When H at an interstitial site in low-density amorphous InGaZnO₄, ρ = 5.53 g cm⁻³ (168-atom supercell, sample 5) is calculated with DD-PBE0 (remark: a learned potential made the glass; not checked against measurements), the (+1/-1) transition level below the conduction band minimum (most stable site for each charge state, hydride only for charge -1) is -0.22 eV and the (+1/-1) charge transition level below the conduction band minimum, between the most stable site of each charge state is 0.03 eV.

We ran HSE06-D3(BJ)//r2SCAN+rVV10 on the etch reaction CdF2(s) + 2 Hhfac(g) → Cd(hfac)2(g) + 2 HF(g) of solid CdF₂ (Fm-3m) (remark: only r2SCAN+rVV10 has a lab check's verdict) and found that its energy change of the overall reaction per etched atom is 1.78 eV.

When the reaction [C5H7O2]* + Mo(NMe2)4 → NMe2* + [C5H7O2]Mo(NMe2)3* (Mo(NMe2)4 = tetrakis(dimethylamido)molybdenum) at a full inhibitor layer of acetylacetone (enol) (bound by Hacac + OH* → C5H7O2* + H2O; 3.6 per nm²) on amorphous Al₂O₃ with 7.2×10¹⁴ OH/cm² (1.11 nm² periodic slab, gas held at 10 Pa) is calculated with transition-state theory on r2SCAN+rVV10 (remark: not checked against measurements; a higher saddle may lie on the way; from a constrained structure, not a true saddle; in the adsorbed product the ligand only bridges to the surface; one patch of a glass that a learned potential made; the product can fall back, so it assumes a further step that takes 1 s; the slab has a lower form; with estimated vibrations), the log10 of the site-normalized net reaction rate in s⁻¹ at 150 °C, with competing channels neglected is -35.7, the log10 of the site-normalized net reaction rate in s⁻¹ at 250 °C, with competing channels neglected is -32.4 and the log10 of the site-normalized net reaction rate in s⁻¹ at 350 °C, with competing channels neglected is -30.2.

When polar orthorhombic (Pca21) HfO₂ with La on 3.12% of the cation sites and Nb on 3.12% of the cation sites (fully relaxed Hf₃₀LaNbO₆₄ supercell, one special quasi-random structure) is calculated with r2SCAN+rVV10, the average Bader charge of La is 2.14 e, the average Bader charge of Hf is 2.73 e, the average Bader charge of Nb is 2.88 e and the average Bader charge of O is -1.36 e.

When an O vacancy near the interface of amorphous HfO2 on amorphous InGa3Zn2O8 (1.7 Å into the amorphous InGa3Zn2O8 from interface 2, total charge +2, reaction: H in the O vacancy + H on a nearby anion → the vacancy + H2) is calculated with r2SCAN + transition-state theory with a kT/h prefactor (remark: one path at one site in one model; not checked against measurements), the log10 of the ZPE-corrected forward rate constant in s⁻¹ at 125 °C is 5.9, the log10 of the ZPE-corrected forward rate constant in s⁻¹ at 400 °C is 9.0, the log10 of the backward rate constant in s⁻¹, including ZPE correction, at 125 °C is 9.2 and the log10 of the backward rate constant in s⁻¹, including ZPE correction, at 400 °C is 10.9.

When the gas-phase abstraction ZrF4 + SiH3 → ZrF3 + SiH3F is calculated with ωB97X-D3(BJ), the charge on Zr in the first product from Hirshfeld population analysis is 0.85 e, the new Si–F bond length in the second product is 1.61 Å, the second-product Mayer bond order for the newly created Si–F bond is 1.06 and the Si Hirshfeld charge (product 2) is 0.43 e.

We ran RPBE on r2SCAN+rVV10 geometries on the SrMoO₃(001)/wz-AlN(0001)/SrMoO₃(001) heterostructure in short circuit with MoO₂ electrode termination at both interfaces (8 cation planes thick, cubic perovskite SrMoO3 strained to fit the film, single domain) (remark: not checked against measurements; an electrode reconstructed; an interface reacted; sensitive to spin) and found that its electric field in the film perpendicular to the interfaces (positive in the polarisation direction) is -7.1 MV/cm.

We ran ωB97M-V/SMD//B3LYP-D4 with no outer waters on [La(C₆H₅O₇)(H₂O)₆](aq) (tricapped trigonal prismatic, singlet, ligand bound by 3 carboxyl O, protonated at alcohol O; ligand, in any protonation state: citrate) and found that its E_HOMO is -9.665 eV, its LUMO energy (may be a diffuse state) is 0.408 eV, its continuum-model energy of solvation is -378.3 kJ/mol and its electric dipole moment is 25.68 D.